Computed values

Crystal  Symmetry  Case  Method  Remark  Result
Cl2CuK  -  (11-20)-oriented slab, about 10 Å thick (on the ordered crystal's own axes), with Na for the outermost K  DFT-HSE06  -  electron affinity χ 2.09 eV
CaCoGa4Ni2(11-20)  R-3m, No. 166  8.0 Å film  DFT-PBEsol  -  calculated band-gap energy 0.00 eV
Ni5V3  Pbam, No. 55  neutral point defect Vac_Ni (site 1 of 3), 32-atom cell  SG4  -  near-Fermi-level density of states (DOS, window half-width ≈ 0.4 eV) 1.100 states/eV per atom
FePt8  -  (100)-oriented slab, about 8 Å thick ({110} on the underlying cubic axes), with Ag for the outermost Pt  DFT-r2SCAN  -  work function Φ 4.23 eV
YGe3  Cmcm  (110) surface, 7.8 Å film  DFT-HSE06  -  work function Φ 3.19 eV
NiPtRh6  Cmmm, No. 65  -  DFT-HSE06  doubtful  magnetic moment 0.45 μ_B/atom
hexagonal H3O3Y(0001)  -  8.7 Å film  N12-SX  -  ionization energy 6.32 eV
FePt2(10-10)  P-62m, No. 189  12.7 Å film  r2SCAN+rVV10  -  magnetic moment 1.37 μ_B/atom
L12 Pt3Sn  Pm-3m  Li substituting for Sn, 1 in 8  optB88-vdW  doubtful: it includes the strain energy of another functional's geometry  substitution energy E_sub -0.46 eV
LuPo2Tl(11-20)  R-3m, No. 166  8.8 Å film  HSE12s  -  electron affinity χ 3.29 eV
Nb4Ru5Zn  P4/mmm  (110) surface, 8.9 Å film  DFT-HSE06  doubtful  near-Fermi-level density of states (DOS, window half-width ≈ 0.2 eV) 0.459 states/eV per atom
V4CrCo  P4/mmm  -  DFT-PBEsol  -  near-Fermi-level density of states (DOS, window half-width ≈ 0.2 eV) 0.904 states/eV per atom; polycrystalline shear modulus in the Voigt-Reuss-Hill approximation 68.79 GPa; VRH-averaged elastic modulus E 187.6 GPa; C11 349.5 GPa; C12 191.1 GPa; C13 155.5 GPa
MnMoVW  F-43m, No. 216  neutral point defect W_Mn, 32-atom cell  r2SCAN+rVV10  doubtful: the moment doesn't fit the electron count, so bands are partly filled on this k-mesh  net spin magnetic moment per cell 3.349 μB; highest spin magnetic moment among all atomic sites 1.868 μB
AuBa2RhSr2  P-4m2, No. 115  -  PET-OMat-S (machine-learned potential)  -  formation energy from the elements -0.33 eV/atom
Al2LaPdPt  P4/nmm, No. 129  -  DFT-PBEsol  -  frequency of the lowest Γ-point optical mode (negative values denote imaginary frequencies) 59.07 cm-1
Se5Tl2  C2/m, No. 12  -  BEEF-vdW  -  hole effective mass mh* harmonically averaged over directions 0.450 m_e
B19 MoRh  Pmma  (001) surface, 14.3 Å film  SevenNet-l3i5 (machine-learned potential)  -  E_surf 1.91 J/m^2
AsFrSn(10-10)  P6_3mc, No. 186  14.6 Å film  DFT-HSE06  doubtful: it includes the strain energy of another functional's geometry  E_surf 0.39 J/m^2
FeMgPtRh  F-43m, No. 216  point defect Ag_Rh, 1 in 8  rMS-RPBEl  -  near-Fermi-level density of states (DOS, window half-width ≈ 0.4 eV) 0.670 states/eV per atom; spin polarization ratio near the Fermi energy -61.80 %; highest spin magnetic moment among all atomic sites 3.367 μB
B20 NiSi  P2_13, No. 198  point defect Mn_Si, 1 in 16  MACE-MPA-0 (machine-learned potential)  -  substitution energy E_sub -0.08 eV
NbIr3  Pm-3m  Al substituting for Nb, 1 in 8  PET-OMAD-S (machine-learned potential)  -  substitution energy E_sub 0.43 eV
cuprite Cu2O  -  point defect Na_Cu, 1 in 16  DFT-PBEsol  -  substitution energy E_sub -1.30 eV
B6C  R-3m, No. 166  point defect Ge_B (next to 1 C), 1 in 48  DFT-HSE06  -  near-Fermi-level density of states (DOS, window half-width ≈ 0.4 eV) 0.036 states/eV per atom
Ga  -  (010)-oriented slab, about 12 Å thick, with Al for the outermost Ga  DFT-PBEsol  -  mean nearest-neighbour distance 2.720 Å; minimum distance d_min from a substitution site to any atom in the rest of the slab 2.872 Å